DFT results

PtPdF5 in C2/c, Ag substituting for Pt, 1 in 4; DFT (r2SCAN); lattice constant a: 8.224 Å; lattice constant b: 11.09 Å; lattice constant c: 5.536 Å; mean distance from the doped site to its 4 nearest neighbours: 2.165 Å; change in volume per atom: 0.929 %
TaMoSi₂C₄ in P3m1; DFT (PBEsol); lattice constant a: 3.134 Å; lattice constant c: 11.01 Å
Nb₃Si₂ in P4/mbm; DFT (r2SCAN); lattice constant a: 6.728 Å; lattice constant c: 3.509 Å; density: 7.002 g/cm³; mean distance to the nearest neighbour: 2.537 Å; shortest distance between two atoms: 2.422 Å
RhCo₃ in P4/mmm; DFT (PBEsol); lattice constant a: 2.556 Å; lattice constant c: 6.930 Å; density: 10.26 g/cm³; mean distance to the nearest neighbour: 2.461 Å; shortest distance between two atoms: 2.430 Å
Cs₂PdH₂ in Pnnm; hybrid DFT (HSE06); lattice constant a: 7.068 Å; lattice constant b: 8.560 Å; lattice constant c: 5.531 Å; density: 3.714 g/cm³; mean distance to the nearest neighbour: 2.240 Å; shortest distance between two atoms: 1.685 Å
In₄N₂PAs in Pmm2, substitutional S on the P site, 1 out of 4; DFT (r2SCAN); lattice constant a: 3.882 Å; lattice constant b: 7.763 Å; lattice constant c: 5.523 Å; mean distance from the doped site to its 4 nearest neighbours: 2.578 Å; change in volume per atom: 0.234 %
TaNbCo4 in P-6m2; DFT (r2SCAN); lattice constant a: 4.785 Å; lattice constant c: 7.863 Å
InGa2Al5N8 in P-4m2; hybrid DFT (HSE06); lattice constant a: 6.332 Å; lattice constant c: 4.464 Å
MgHg2Zn3Te6 in P3m1, In substituting for Hg (site 2 of 2), 1 in 8; DFT (r2SCAN); lattice constant a: 4.469 Å; lattice constant c: 22.12 Å; mean distance from the doped site to its 4 nearest neighbours: 2.835 Å; change in volume per atom: 0.585 %
Ti₂FePt₂CuAl₂ in P4̄m2, substitutional Ag on the Cu site, 1 out of 4; DFT (r2SCAN); lattice constant a: 4.312 Å; lattice constant c: 6.159 Å; mean distance from the doped site to its 8 nearest neighbours: 2.709 Å; change in volume per atom: 1.244 %
LaRh₂P₂ in P3₂21; DFT (r2SCAN); lattice constant a: 6.729 Å; lattice constant c: 7.080 Å
Y2CN2O2 in P-3m1; DFT (r2SCAN); lattice constant a: 3.708 Å; lattice constant c: 8.180 Å
Sr₃CaHf₄O₁₂ in Pm; hybrid DFT (HSE06); lattice constant a: 5.715 Å; lattice constant b: 8.123 Å; lattice constant c: 5.786 Å
WC-type RuB, substitutional Zn on the Ru site, x_Zn = 12.5%; DFT (r2SCAN); lattice constant a: 2.887 Å; lattice constant c: 2.819 Å; mean distance from the doped site to its 6 nearest neighbours: 2.271 Å; change in volume per atom: 1.201 %
cryolite-type Na₃ScF₆, substitutional H on the F site (site 1 of 3), 1 out of 24; hybrid DFT (HSE06); lattice constant a: 5.599 Å; lattice constant b: 5.812 Å; lattice constant c: 9.834 Å; mean distance from the doped site to its 3 nearest neighbours: 2.169 Å; change in volume per atom: -0.023 %
Ti2Ga in I4/mmm, Si substituting for Ga, 1 in 9; DFT (r2SCAN); lattice constant a: 3.205 Å; lattice constant c: 9.383 Å; mean distance from the doped site to its 8 nearest neighbours: 2.719 Å; change in volume per atom: -0.680 %